Within HISS, the complex formed by W incorporated on the Hf sublattice and an O-site vacancy in monoclinic hafnium(IV) oxide (space group P2$_1$/c) (on the O site with 3 Hf neighbours at a mean 2.08 Å, net spin 1 μB at charge +3 and 2 μB at charge +2) (remark: the spin is unsure; the pair isn't bound at some charges; such values missed their lab check) is found to have a ΔE$_{rel}$ at q = +3, initial geometry q = +2 of 1.15 eV, an electron–phonon coupling strength (Huang–Rhys factor) in charge state +3, from the geometry of charge state +2 of 25, an effective phonon energy ħΩ in charge state +3, along the +3/+2 configuration coordinate of 40 meV, a ΔE$_{rel}$ at q = +2, initial geometry q = +3 of 1.15 eV, an electron–phonon coupling strength (Huang–Rhys factor) in charge state +2, from the geometry of charge state +3 of 25 and an effective phonon energy ħΩ in charge state +2, along the +3/+2 configuration coordinate of 40 meV. Vanadium incorporated on the Si sublattice in 3C-carborundum (net spin 1 μB at charge 0 and 2 μB at charge -1) was studied in HSE06 (remark: such values missed their lab check), where its ΔE$_{rel}$ at q = 0, initial geometry q = -1 equals 0.37 eV, its electron–phonon coupling strength (Huang–Rhys factor) in charge state 0, from the geometry of charge state -1 equals 4.2, its effective phonon energy ħΩ in charge state 0, along the 0/-1 configuration coordinate equals 81 meV, its ΔE$_{rel}$ at q = -1, initial geometry q = 0 equals 0.36 eV, its electron–phonon coupling strength (Huang–Rhys factor) in charge state -1, from the geometry of charge state 0 equals 4.2 and its effective phonon energy ħΩ in charge state -1, along the 0/-1 configuration coordinate equals 79 meV.